First-principles data

PET-OMAD-S (machine-learned potential) gives ordered Sc0.5Ga0.5N (Fd-3m, cubic) a ΔEf of -1.11 eV atom⁻¹.